DFT results

compound, symmetry, theory, lightness (L*), a*, b* (CIELAB color), chroma (C*_ab)
Ba₂AgAu₄Ga₃, P-4m2, r2SCAN meta-GGA, 84, -3, 1, 3
Ti3GaC, Cmcm, r2SCAN meta-GGA, 75, -2, 3, 4